Calculated properties

compound	symmetry	case	theory	remark	result
a-InGaZnO (In:Ga:Zn = 10:1:1)	-	Ga atom (neighbours O at 1.80, 1.82, 1.84 and 1.94 Å; nearest metal In at 3.01 Å; 2.23 Å from the defect) at an O vacancy (charge +2; the missing O was bonded to 3 In and 1 Ga; nearest metals Ga at 2.2 Å, In at 2.3 Å, In at 2.8 Å and Ga at 3.9 Å)	LAK on r²SCAN geometries	such values missed their lab check; a learned potential made the glass; includes a lasting rearrangement of the glass	⁷¹Ga quadrupolar coupling constant C_Q 26.0 MHz; η (EFG) 0.54
α-cristobalite SiO2(101) with a single-silanol surface concentration of 4.9 × 10¹⁴ cm⁻²	-	reaction B-O-H* + AlMe3 → B-O-AlMe2* + CH4 (next cycle's ligand exchange; following O-H* + BCl3 → O-BCl2* + HCl and then O-BCl2* + H2O → O-BCl(OH)* + HCl and then O-BCl(OH)* + H2O → O-B(OH)2* + HCl; the grafted B is bonded to one O of the surface), 1.63 nm² supercell	transition-state theory on HSE06-D3(BJ)//r²SCAN+rVV10	r2SCAN+rVV10 missed its lab check on barriers	log10(k/s⁻¹) from the adsorbed state at 400 °C 8.6
HfZrO4	Pc	Y on Zr's site next to a vacancy of O, an ordered alloy, in its lowest form at each charge	HSE06	not checked against measurements	relaxation volume in charge state 0 3.8 Å^3
a-InGaZnO (In:Ga:Zn = 3:1:2)	-	O atom (bonded to 2 In and 2 Zn; 2.97 Å from the defect) at interstitial H (charge -1; as a hydroxyl; nearest metals In at 2.5 Å, In at 2.6 Å, Zn at 2.6 Å, Zn at 2.7 Å and Zn at 2.7 Å)	r2SCAN	not checked against measurements; a learned potential made the glass; metals trap two of the electrons, and in HSE06 such forms are almost never as stable as charge +1; includes a lasting rearrangement of the glass; without the cell's charged background, about 0.2 eV higher per unit of positive charge; with the core hole its sign may differ	initial-state O 1s binding energy relative to the average for oxygen in the defect-free film -0.29 eV; initial-state oxygen 1s core-electron binding energy minus that of the same atom without the defect -0.20 eV
gaseous Si(nPr)Cl	-	name: chloro(propyl)silicon	G0W0@ωB97X-D3(BJ)//ωB97X-D3(BJ)	-	BE of occupied level 7 (levels counted from the highest, degeneracies grouped) 15.5 eV; BE of occupied level 8 (levels counted from the highest, degeneracies grouped) 16.5 eV; BE of occupied level 9 (levels counted from the highest, degeneracies grouped) 19.9 eV
HfO2/SiO2 (IL)/Si(001)	-	O atom (bonded to 2 Si at 1.62 to 1.63 Å with an angle of 139°; 2.9 Å from the defect's centre; 0.7 Å into the amorphous SiO2 from the Si/SiO2 interface at the channel's upper face) at a Si dangling bond (backed by two Si and one O) with added SH (charge 0; at the Si/SiO2 interface at the channel's upper face) in a stack	HSE06	one small model of the interface	ground-state IAO charge of O -0.92 e
platinum dialuminide	Fm-3m, #225	titanium diffusing by the vacancy mechanism, substitutional on the Al site, paired with V_Al	r2SCAN	-	net Bader charge of the Ti atom in the transition state 1.54 e; magnetic moment of Ti at the transition state 0 μ_B; V_rel (saddle point) -1.2 Å^3; minimum Ti-Pt distance at the transition state 2.55 Å; minimum Ti-Al distance at the transition state 2.99 Å
rhombohedral LaAlO3	R-3c	Sn on Al's site, net spin 1 μB at charge 0 and 0 μB at charge -1	DD-r²SCAN	one charge is never the lowest (negative U)	acceptor ionization energy (−1/0) 5.33 eV; transition level ε(−1/0) measured down from the CBM 0.91 eV
initially bare monoclinic HfO2(-111), then modified (O replaced by 2 Cl: 0.8 per nm²)	-	recoil ejection of HfCl2 from the surface, kick along the outward normal to the group HfCl2 as a whole with ligands that it shared with its neighbours, which has 5 Hf-O and 3 Cl-Hf bonds to the surface and whose Hf lies 1.77 Å below the highest atom, 1.31 nm² cell at 0 K	r²SCAN+rVV10 on r²SCAN geometries	not checked against measurements	unrelaxed removal energy of neutral HfCl2 (all atoms fixed) 20.25 eV
reaction MoH2(EtCp)2* → MoH2(cyclo[C(CH2CH2)CHCHCHCH])(EtCp)* + H* on Mo(110) precovered with 9.1 H per nm²	-	surface cell area 1.75 nm²	harmonic transition-state theory on optB88-vdW//rev-vdW-DF2	the same calculation in rev-vdW-DF2 missed its lab check on clean surfaces' barriers; an adsorbate's ring lies on the surface, and has nearly left its metal; may be too fast, as any rise to the separated fragments isn't counted	log₁₀ of the forward rate constant kf (s⁻¹) at 200 °C 2.4; log₁₀ of the forward rate constant kf (s⁻¹) at 300 °C 4.0; log₁₀ of the forward rate constant kf (s⁻¹) at 400 °C 5.2
freestanding (0001)-oriented α-Al2O3 (corundum structure, R-3c) film 7 cation layers thick	-	indexed on a 4.8 × 4.8 × 13.0 Å cell, 2×2 cell, bare, doped with 2 N for O and 1 O vacancy per 78 Å² cell, dopants in the outermost cation layer	one-shot HSE06 on r²SCAN+rVV10 orbitals and geometries	not checked against measurements	N solution energy E_sol (NH3 as source, H2O as by-product) 3.962 eV per N
V_S–F_S vacancy–substitution complex, coplanar, in isolated monolayer 2H-WS2	-	-	r²SCAN+rVV10	a lower bound, as the guest's own compounds aren't counted; not checked against measurements	neutral defect formation energy (W-rich, F from F2 gas) 0.08 eV; neutral defect formation energy (S-rich, F from F2 gas) 2.63 eV
H/Si(110) (1 ML, on-top sites)	-	ordered monolayer of the alkene C14H28 (Si-H* + R-CH=CH2 → Si-CH2CH2R*, R = dodecyl), areal density 4.79 nm⁻², 2-molecule supercell	rev-vdW-DF2	this kind of calculation missed its lab check; such tilts were far too large	mean polar angle of the tail axes w.r.t. the surface normal 35 °
NH2/NH-terminated a-Si3N4 (4.3 NH2 nm⁻², 4.3 NH nm⁻²)	-	etch step (*N)2Si(OH)2 + H2O(g) → (*N)Si(OH)3 + *NH (H2O breaking the Si-N back bond, with a neighbouring group of the surface as the proton's relay; once the site has reacted with 1 H2O), at the Si atom initially bonded to two O (1.65, 1.66 Å) and two N (1.74, 1.74 Å), 1.74 Å bond cleaved, 1.16 nm² surface cell	rev-vdW-DF2//r²SCAN+rVV10	not checked against measurements; one patch of a glass that a learned potential made; one site of one small amorphous model; the surface is metastable, as it has a lower form	pre-reaction adsorption energy (negative = favorable) -0.69 eV; net energy change from non-interacting reactants to product at the preferred site among those tested -1.32 eV
step HCOOH* → HCOO* + H* on hfac-precovered Rh(111) (1.3 hfac/nm²)	-	1.57 nm² cell, hfac: hexafluoroacetylacetonate	rev-vdW-DF2	-	O-H separation at the saddle point for the dissociating bond 1.40 Å; imaginary frequency of the transition state (magnitude, rigid slab) 874 1/cm; net atomic Bader charges summed over the adsorbate in the transition state -0.23 e; zero-point vibrational energy correction to the forward reaction barrier -0.20 eV
model 2 of an amorphous SiO2 film on amorphous InGaZnO4	-	added Cl atom (bonded to 2 Ga at 2.26 to 2.48 Å with an angle of 120°; 6.4 Å into the amorphous InGaZnO4 from the interface) at an O vacancy with added Cl (charge +1; 6.4 Å into the amorphous InGaZnO4 from the interface) in a stack	PBEsol ΔSCF on HSE06 geometries	atoms' shifts narrowly missed their lab check; one small model of the interface; includes a wider rearrangement of the stack	Cl 2p3/2 core level to amorphous InGaZnO4 VBM energy separation (calibrated to one measured peak) 198.29 eV
PdSi	Pnma	rearranged defect that replaces one Pd with C	PBEsol + defect scattering theory	not checked against measurements; less reliable, as a host atom has left its site	Δρ0,avg/c in the dilute limit 34.4 μΩ cm per at.%
gas-phase abstraction Ti(N(CH3)2)2Cl2 + H → Ti(CH3NCH2)(N(CH3)2)Cl2 + H2	-	-	transition-state theory with Eckart tunneling on ωB97M-V//ωB97X-D3(BJ)	not checked against measurements	log10 of the high-pressure-limit rate constant (cm³ molecule⁻¹ s⁻¹) at 100 °C -13.5; log10 of the high-pressure-limit rate constant (cm³ molecule⁻¹ s⁻¹) at 200 °C -13.0; log10 of the high-pressure-limit rate constant (cm³ molecule⁻¹ s⁻¹) at 300 °C -12.6; log10 of the high-pressure-limit rate constant (cm³ molecule⁻¹ s⁻¹) at 400 °C -12.3
near-interface O vacancy in HfO2/GaN(0001)	-	3.9 Å into amorphous HfO2 from interface 2 (N face, (000-1), of GaN), site bonded to 4 Hf	HSE06	one site in one model; the defect moves or rebonds away from this site	total spin magnetisation in charge state +2 0.00 μ_B; d(Hf–Hf), shortest across the vacancy in the +2 charge state 3.32 Å
a-ZrF4	-	reaction Zr(acac)3* + F* + Sn(acac)2(g) → Zr(acac)4* + SnF(acac)(g) at a top Zr atom (originally bonded to 6 F), 1.39 nm² surface cell	RPBE//r²SCAN+rVV10	not checked against measurements; a state may be metastable; crowded by its periodic images; one site of one small amorphous model	ΔE of ligand uptake 1.03 eV
the aqueous cleavage of the Hf-O bond of Hf(OSiH3)2(OH)-OSiH3 (a cluster model of a silicate of Hf) by F⁻	-	3 further explicit waters, etchant at 1 mol/L, a path on which the metal first binds the new group	ωB97M-V/C-PCM//B3LYP-D4	this method missed its lab check; includes the metal's uptake of water; the metal may hold too few waters; forms with a further bridge, which can be much lower, were left out	G(reactant complex) − G(separated reactants) at 25 °C -70.1 kJ/mol; Gibbs free energy of the first transition state (Hf-F bond formation) relative to the separated reactants at 25 °C -34.1 kJ/mol; ΔG of the first intermediate (bond unbroken, new non-aqua ligand on the metal) vs. separated reactants at 25 °C -108.2 kJ/mol; G(TS2, 2 H transfers) − G(separated reactants) at 25 °C -62.8 kJ/mol; G_rel of intermediate 2 after coordination of a new non-water ligand to the metal and before bond cleavage (25 °C, reference: separated reactants) -75.8 kJ/mol; G_rel of the 3rd TS (Hf-O bond-breaking step, T = 25 °C, zero at isolated reactants) -31.6 kJ/mol
tungsten	Im-3m, #229	free-standing (110) nanofilm (thickness 1.12 nm), 5 layers of atoms, upper face decorated with ordered chlorine adatoms at an areal density of 7 nm⁻²	PBEsol on rescaled r²SCAN geometries	-	DOS at EF per conductor atom 0.643 states/(eV atom)
clean tantalum (110) surface	-	reaction ZnEt2 → ZnEt* + Et* (dissociative adsorption), 1.23 nm² surface cell	rev-vdW-DF2//r²SCAN+rVV10	r2SCAN+rVV10 missed its lab check on barriers	transition-state energy relative to the adsorbed state 0.03 eV; ETS relative to separated reactants -1.56 eV; activation energy of the reverse reaction 1.03 eV
the reaction CH2C(CH2)NH* → CH2C(CH2)N* + H* on Hf/N-terminated HfN(100)	-	-	rev-vdW-DF2	this method missed its lab check	forward barrier Ea,fwd, referenced to the adsorbed reactant 1.51 eV